Simulation summary

C12H12BN8O4PbRe (No. 2); r2SCAN+rVV10; Pb 6s PDOS per atom integrated over occupied states: 1.9; occupied Pb 6s band center relative to the valence band maximum: -5.32 eV; Pb 6p PDOS per atom integrated over occupied states: 1.1; occupied Pb 6p band center relative to the valence band maximum: -2.92 eV; Re 5d PDOS per atom integrated over occupied states: 3.9; occupied Re 5d band center relative to the valence band maximum: -5.12 eV
HfCoSi (No. 63); r2SCAN; electronic density of states N(E_F) with SO coupling: 0.38 per eV per atom; spin-orbit-corrected cohesive energy E_coh: 5.86 eV/atom
ZrSnBr6 (No. 12); r2SCAN+rVV10; electron effective mass along an axis tilted 2 degrees from [101]: 0.55 m₀; electron effective mass along an axis tilted 3 degrees from [10−1]: 5.5 m₀; electron effective mass along b: 8.6 m₀
YRuIrGa2 (No. 119); r2SCAN; imaginary part of the interband dielectric function at 0.5 eV: 108; imaginary part of the interband dielectric function at 0.75 eV: 64; imaginary part of the interband dielectric function at 1 eV: 30; imaginary part of the interband dielectric function at 1.25 eV: 19; imaginary part of the interband dielectric function at 1.5 eV: 18; imaginary part of the interband dielectric function at 2 eV: 18
ZrCr2 (No. 63); r2SCAN; free-carrier plasma frequency: 1.84 eV; rms Fermi velocity ⟨v_F²⟩^(1/2): 1.70 ×10⁵ m/s; product of electrical resistivity ρ and carrier mean free path λ: 26.8 ×10⁻¹⁶ Ω m²; ω_p,min: 1.56 eV; maximum Drude plasma frequency: 2.14 eV; best-axis ρλ: 21.0 ×10⁻¹⁶ Ω m²
Ti2Rh5As (No. 55); r2SCAN; perceptual lightness L*: 80; redness (a*): 1; CIE 1976 b* coordinate: -5; metric chroma C*_ab: 5
Y3RuPt2 (No. 123); r2SCAN; V/N: 20.5 Å³/atom
TaRh2Pd (No. 123); r2SCAN; average volume of tantalum atoms by Bader partitioning: 12.5 Å3; average volume of rhodium atoms by Bader partitioning: 15.5 Å3; average volume of palladium atoms by Bader partitioning: 15.1 Å3
Na3Mg2TcO6 (No. 12); r2SCAN; theoretical smallest valence-to-conduction band separation at the same k-point: 0.24 eV
ScSBr (No. 59); r2SCAN; r2SCAN gap without SOC: 2.39 eV
Sc2SbS (R3m); r2SCAN; perceptual lightness L*: 73; redness (a*): -1; CIE 1976 b* coordinate: 6; metric chroma C*_ab: 6
Ba2CaMg3 (No. 123); r2SCAN; Ba 5p PDOS per atom integrated over occupied states: 6.0; centroid of the occupied Ba 5p PDOS (E_F = 0): -14.19 eV